compound, space group, system, method, remark, heat of formation [eV/atom]
PtAg3, I4/mmm, -, PET-OMat-S (machine-learned potential), -, 0.00
Ti3Nb3Ir2, Pmm2, -, DFT (r2SCAN), -, -0.58
ZrPd2NiSi4, Pm, -, hybrid DFT (HSE06), doubtful: it includes the strain energy of another functional's geometry, -0.55
RbPb2F5, I4/mmm, -, r²SCAN+rVV10, -, -2.70
Nb4C3P, R-3m, -, PET-OMat-S (machine-learned potential), -, -0.57
Mo3Sn2S3Se7, P3m1, -, rev-vdW-DF2, -, -0.36
Fe2S3, R-3, -, MACE-MPA-0 (machine-learned potential), -, -0.37
ZrHf2Al4, I4/mmm, -, AM05, -, -0.36
PbCd2Se2Te, Immm, -, DFT (r2SCAN), -, -0.55
PdPt5, C2/m, -, PET-OMat-S (machine-learned potential), -, -0.02
Zr2ScN, P6_3/mmc, -, MACE-MPA-0 (machine-learned potential), -, -0.90
Mo2CrRuN4, P-3m1, P-3m1 order with 9% unlike pairs, hybrid DFT (HSE06), doubtful: it includes the strain energy of another functional's geometry, 0.11
Mo3Cr3Ge2, R32, -, DFT (r2SCAN), -, 0.01
GeSc2S4, C2/m, -, RPA@r²SCAN, -, -1.61
B4N3As, Amm2, -, hybrid DFT (HSE06), doubtful: it includes the strain energy of another functional's geometry, -0.31
BaSr2RhO5, Immm, -, hybrid DFT (HSE06), doubtful: it includes the strain energy of another functional's geometry, -2.20
Ti2S2SeTe, Pm, -, PET-OMAD-S (machine-learned potential), doubtful: it includes the strain energy of another functional's geometry, -1.02
CuIn3As2S2, P-4m2, -, DFT (PBEsol), -, -0.33
CO2, Pnma, -, RPA@r²SCAN, -, -1.37
CaPd5AlGa, Cmcm, -, DFT (r2SCAN), -, -0.75
TiBi, P63/mmc, started as P63/mmc, DFT (PBEsol), -, -0.11
CrZr2NbN4, I-4m2, -, DFT (r2SCAN), -, -1.47
Ca3SrNb2O9, P-3m1, -, AM05, doubtful: it includes the strain energy of another functional's geometry, -2.86
Mg2AuAlTe4, I-42m, -, DFT-LDA, doubtful: it includes the strain energy of another functional's geometry, -0.53